Simulation summary

With optPBE-vdW, we obtain for Ti3Ni2Zn3 (P-62m) an enthalpy of formation of -0.31 eV per atom. Calculations on orthorhombic Zn3Se2Te (Imm2, no. 44) with GLLB-SC yield a direction-averaged hole mass mh (harmonic mean) of 0.254 m0. Calculations on rhombohedral Sc2SeTe2 (R-3m, no. 166) with LDA (remark: without LO-TO splitting) yield a highest optical phonon frequency at Γ of 251 cm⁻¹. Calculations on trigonal Sr2TeI2 (P-3m1, no. 164) (+1% equibiaxial strain in (0001)) with LDA yield a V/N of 39.3 Å³ per atom. Calculations on HfSnSe4 (C2/m) with LDA yield a density of states within about 0.2 eV of the Fermi energy of 0.286 states/eV per atom. Calculations on MgZnGa4O8 (F-43m) with r2SCAN yield an excess enthalpy over a mechanical mixture of Fd-3m ZnGa2O4 and Fd-3m MgGa2O4 of -1.357 meV per atom. With PET-MAD-S 1.6 (machine-learned potential), we obtain for tetragonal B2SbAs (P-4m2, no. 115) a V/N of 15.8 Å³ per atom. Calculations on orthorhombic Si2CN4 (Aea2, no. 41) (-1.2% [100] uniaxial strain) with PBEsol yield a strain energy of 0.799 meV per atom and a uniaxial stress (tension positive) of -1.579 GPa. Calculations on orthorhombic GaLuTe3 (Cmc2_1, no. 36) with r2SCAN+D3(BJ) yield a conduction-band effective mass of 0.27 m0. Calculations on tetragonal Ru2NbTa (P4/mmm, no. 123) with PBEsol yield a bulk modulus B0 of 256 GPa. With HSE06, we obtain for rhombohedral HfSrF6 (R-3m, no. 166) (fixed SrTiF6 cell) a calculated Eg (direct) of 9.339 eV. Calculations on hexagonal AuSrSb (P-6m2, no. 187) with PBEsol (remark: without LO-TO splitting) yield a highest optical phonon frequency at Γ of 163 cm⁻¹. With SevenNet-0 (machine-learned potential), we obtain for monoclinic Al3InN3Sb (Pm, no. 6) (remark: doubtful: it relaxed to a cell whose proportions differ from the given one's by over 8%) a V/N of 16.9 Å³ per atom. With Stillinger-Weber (force field), we obtain for tetragonal Zn4SSe2Te (I-42m, no. 121) (-2% [001] uniaxial strain) a strain energy of 2.054 meV per atom and a uniaxial stress (tension positive) of -1.380 GPa. With HSE06, we obtain for tetragonal AlCu2BSe4 (I-4, no. 82) (-3% [001] uniaxial strain) a calculated band gap Eg of 2.52 eV. With PBEsol+D3(BJ), we obtain for trigonal AlGaSeS (P3m1, no. 156) an enthalpy of formation of -0.70 eV per atom.